* C10H13ClN2O4S (C2/m, no. 12): r2SCAN+rVV10 occupation n_2p per N atom 3.7, nitrogen 2p band centre (filled states only, valence band top at zero) -4.79 eV, occupation n_3p per S atom 1.5, sulfur 3p band centre (filled states only, valence band top at zero) -7.81 eV, occupation n_3p per Cl atom 5.1, chlorine 3p band centre (filled states only, valence band top at zero) -3.27 eV